Formula	Symmetry	System	Functional	Remark	Result
CF₂Sc₂	R3̄m, rhombohedral	-	RPA@r²SCAN	-	enthalpy of formation -2.60 eV/atom
AgBGe4N4	P-43m	-	DFT-r2SCAN	without LO-TO splitting	top zone-centre optical mode 1054 cm⁻¹
Al₂As₃Ga₂Sb	R3m, rhombohedral	-	PET-MAD-S 1.6 (machine-learned potential)	-	G_VRH 36.13 GPa; polycrystalline Young's modulus (Hill) 90.46 GPa; C11 113.5 GPa; C12 36.47 GPa; C13 29.96 GPa; C33 127.5 GPa
Ca₅Ga₄Sn	P4/mmm, tetragonal	-	r²SCAN-L	doubtful: it includes the strain energy of another functional's geometry	enthalpy of formation -0.49 eV/atom
Co₄Ge₂Nb₃Si₂	Immm, orthorhombic	-	DFT-PBEsol	-	DOS within ~0.4 eV of EF 0.630 states/eV per atom; G_VRH 115.2 GPa; polycrystalline Young's modulus (Hill) 294.4 GPa; Poisson's ratio (Voigt–Reuss–Hill average) 0.278; longitudinal sound velocity vl (polycrystalline) 6.747 km s⁻¹; isotropic aggregate VS 3.742 km s⁻¹
Nb₂O₉Pb₃Sn	P3̄m1, trigonal	-	MACE-MPA-0 (machine-learned potential)	-	lowest ω_opt(Γ) (< 0 if imaginary) -62.08 cm⁻¹
Cl₆CoTi	R3̄, rhombohedral	-	TASK	-	net spin moment 0.38 μB per atom
Mg₄O₈SiSn	P3m1, trigonal	under uniaxial strain of +2% in the [11̄00] direction, other dimensions fixed	DFT-r2SCAN	-	me* 0.45 m_e
LN-type O₃SnZn	-	biaxially strained by +1.5% in the (112̄0) plane	DFT-HSE06	-	strain along the (112̄0) plane normal -1.247 %
MoAu5	P2/m	+1.6% biaxial strain in the (001) plane	DFT-HSE06	-	net spin moment 0.00 μB per atom
Hf₇Ru	I4/mmm, tetragonal	-	DFT-PBEsol	-	DOS within ~0.2 eV of EF 1.310 states/eV per atom
S₂SeTeZn₄	P3m1, trigonal	-	DFT-HSE06	-	computed smallest direct gap 1.401 eV